Crystal; Space group; Case; Functional; Volume per atom [A^3/atom]
ZnLaSi; P63/mmc; -; DFT-HSE06; 23
SnCoCuAu; P3m1; P = 10 GPa; DFT-PBEsol; 15